DFT results

compound, space group, case, theory, remark, result
La3AgGeS7, "P63, #173", "neutral vacancy on the lanthanum sublattice (VLa), 24-atom cell", revPBE+D3(BJ), "doubtful: the moment doesn't fit the electron count, so bands are partly filled on this k-mesh", net spin moment of the cell 0.881 μB; largest spin moment on one atom 0.258 μB
ordered W0.5Mo0.5STe, "P-6m2, #187", "neutral vacancy on the sulfur sublattice (VS), 24-atom cell", LDA, -, net spin moment of the cell 0.001 μB; largest spin moment on one atom 0.000 μB
CoAl2O4, Fd-3m, "Zn substituting for Co, 1 in 4", GGA-PBEsol, -, net spin moment of the cell 3 μB; largest spin moment on one atom 2.436 μB
ordered Ga3Al6P1.5As6.5Si, "P3, #143", far pair, LDA, "doubtful: the moment doesn't fit the electron count, so bands are partly filled on this k-mesh", net spin moment of the cell 0.693 μB; largest spin moment on one atom 0.038 μB
ZnSiO3, P-1, "neutral Zn vacancy, 30-atom cell", PBE+D3, "doubtful: the moment doesn't fit the electron count, so bands are partly filled on this k-mesh", net spin moment of the cell 1.439 μB; largest spin moment on one atom 0.148 μB
cubic BaZrO3, "Pm-3m, #221", "zirconium-site bismuth (BiZr), 1 in 8", GGA-PBEsol, doubtful, net spin moment of the cell 0.407 μB; largest spin moment on one atom 0.088 μB
MoSTe, "P-3m1, #164", "neutral vacancy on the sulfur sublattice (VS), under -0.8% of biaxial strain in the (0001) plane (on the ordered crystal's own axes), 24-atom cell", optB86b-vdW, doubtful, net spin moment of the cell 0.126 μB; largest spin moment on one atom 0.035 μB
Ga3Al2NP4, R3m, "S substituting for P (site 3 of 4), 6.25% S", LDA, doubtful, net spin moment of the cell 0.011 μB; largest spin moment on one atom 0.001 μB
Pb3Cd2S3Te2, Cm, "neutral Pb-on-Te antisite (site 1 of 2), 30-atom cell", GGA-PBEsol, doubtful, net spin moment of the cell 0.208 μB; largest spin moment on one atom 0.036 μB
Ga3AsN2, "Cmc21, #36", "neutral fluorine interstitial (F_i), 36-atom cell", GGA-PBEsol, -, net spin moment of the cell 1 μB; largest spin moment on one atom 0.206 μB
SrAu2O4, "I41/a, #88", "neutral vacancy on the gold sublattice (VAu), 28-atom cell", GGA-PBEsol, -, net spin moment of the cell 3.001 μB; largest spin moment on one atom 0.402 μB
ε-InSe, -, "neutral vacancy on the indium sublattice (VIn) (site 1 of 2), 32-atom cell", PBE+D3(BJ), "doubtful: the moment doesn't fit the electron count, so bands are partly filled on this k-mesh", net spin moment of the cell 0.555 μB; largest spin moment on one atom 0.039 μB
HfSnS2Se2, "P3m1, #156", "tin-site bismuth (BiSn), 1 in 4", HSE, doubtful, net spin moment of the cell 0.500 μB; largest spin moment on one atom 0.051 μB
RbBr, "P4/mmm, #123", "neutral native bromine interstitial (Br_i), under +1% of biaxial strain in the (001) plane, 32-atom cell", LDA, -, net spin moment of the cell 1 μB; largest spin moment on one atom 0.305 μB
ordered W0.75Mo0.25O3, "P4, #75", "neutral vacancy on the tungsten sublattice (VW) (site 3 of 3), 32-atom cell", GGA-PBE, doubtful, net spin moment of the cell 1.994 μB
LuNbSe4, "P-6m2, #187", "niobium-site titanium (TiNb), under -1% of biaxial strain in the (0001) plane, 1 in 4", PBE+D3(BJ), doubtful, net spin moment of the cell 0.195 μB
InGaAl4N6, "Cm, #8", "neutral native gallium interstitial (Ga_i), 24-atom cell", GGA-PBEsol, -, net spin moment of the cell 1 μB; largest spin moment on one atom 0.133 μB
ordered Ge0.0625Si0.9375, "Amm2, #38", "silicon-site indium (InSi) (site 4 of 8), 1 in 30", GGA-PBE, doubtful, net spin moment of the cell 0.000 μB; largest spin moment on one atom 0.000 μB
InGaAlN3, Cm, "neutral Ga vacancy (site 2 of 2), 36-atom cell", GGA-PBE, doubtful, net spin moment of the cell 3 μB
AlHf2VO8, "I-4, #82", "neutral vanadium antisite on the hafnium site (site 1 of 2), 24-atom cell", GGA-PBE, -, net spin moment of the cell 0.999 μB; largest spin moment on one atom 0.848 μB
LiBiCl6, "R-3, #148", "lithium-site nickel (NiLi), 1 in 4", GGA-PBEsol, -, net spin moment of the cell 1.073 μB; largest spin moment on one atom 0.767 μB
ordered Na0.6K0.4F, "R-3m, #166", "neutral vacancy on the fluorine sublattice (VF) (site 2 of 3), 30-atom cell", GGA-PBEsol, doubtful, net spin moment of the cell 0.125 μB; largest spin moment on one atom 0.003 μB
NaBiSn2O6, "R3, #146", "tin-site gallium (GaSn) (site 2 of 2), 1 in 6", GGA-PBEsol, -, net spin moment of the cell 0.907 μB; largest spin moment on one atom 0.160 μB
Mg2ZnO3, P-3m1, "N substituting for O (next to 3 Mg and 3 Zn), under +3% of biaxial strain in the (0001) plane ({111} on the underlying cubic axes), 1 in 12", GGA-PBEsol, -, net spin moment of the cell 1 μB
ordered GaP0.75As0.25, "Amm2, #38", "neutral vacancy on the gallium sublattice (VGa) (next to 4 P), 32-atom cell", WC, "doubtful: the moment doesn't fit the electron count, so bands are partly filled on this k-mesh", net spin moment of the cell 1.246 μB; largest spin moment on one atom 0.304 μB
delafossite AgAlO2, "R-3m, #166", "aluminum-site magnesium (MgAl), 1 in 7", GGA-PBEsol, -, net spin moment of the cell 1 μB; largest spin moment on one atom 0.080 μB
Hf3S4Se2, "P-3m1, #164", "selenium-site antimony (SbSe), 1 in 8", GGA-PBE, "doubtful: the moment doesn't fit the electron count, so bands are partly filled on this k-mesh", net spin moment of the cell 0.556 μB; largest spin moment on one atom 0.107 μB
ordered WS1.5Se0.5, "P3m1, #156", "tungsten-site vanadium (next to 6 S), 25% V", PBE+D3(BJ), "doubtful: the moment doesn't fit the electron count, so bands are partly filled on this k-mesh", net spin moment of the cell 0.766 μB; largest spin moment on one atom 0.708 μB
YSc2InN4, "I-4m2, #119", "neutral vacancy on the yttrium sublattice (VY), 32-atom cell", GGA-PBEsol, "doubtful: the moment doesn't fit the electron count, so bands are partly filled on this k-mesh", net spin moment of the cell 1.148 μB; largest spin moment on one atom 0.124 μB
ordered In0.5Al0.5GaO3, "Cm, #8", "neutral vacancy on the gallium sublattice (VGa) (site 2 of 2), 30-atom cell", LDA, -, net spin moment of the cell 3 μB; largest spin moment on one atom 0.617 μB
GeSi2N4, "Pm, #6", "germanium-site antimony (SbGe) (site 2 of 2), 1 in 4", revTPSS, -, net spin moment of the cell 1.014 μB; largest spin moment on one atom 0.191 μB
InGaCuO4, "R3m, #160", "neutral vacancy on the oxygen sublattice (VO) (next to 1 Ga), 28-atom cell", r²SCAN, -, net spin moment of the cell 2.244 μB; largest spin moment on one atom 0.536 μB